According to HSE06, Rb2DyTmSe4 (P2/m, No. 10) (remark: 4f levels left out) has a computed bandgap energy of 2.72 eV. Measurements on CdI2 (phase not stated) find a band gap of 3.1 eV (bulk). According to HSE06, CdI2 (R-3m, No. 166) has a computed bandgap energy of 3.25 eV. At the HSE06 level, BaLaFeTiO6 (F-43m, No. 216) shows a computed bandgap energy of 3.35 eV. According to r²SCAN, Ir3Ge4 (C2/m) has a computed bandgap energy of 0.00 eV. At the GW (G0W0@r2SCAN) level, Mg15ZnO16 (P4/mmm) shows a computed bandgap energy of 7.42 eV. At the HSE06 level, NiRh2Ir8 (C2/m, No. 12) shows a computed bandgap energy of 0.00 eV. According to HSE06, NH4PdCl3 (P-4m2) has a computed bandgap energy of 1.28 eV. At the HSE06 level, Ag3NbSe2S2 (Cmm2, No. 35) shows a computed bandgap energy of 2.28 eV.